First-principles data

[r2SCAN] solute S atom at the [001] symmetric tilt CSL boundary Σ17(410) in fcc Cu, 1 solute atom per 0.79 nm² (remark: not checked against measurements): free-surface segregation energy from a substitutional site in bulk Cu (negative if bound) (solute left where the cleavage finds it) = -2.71 eV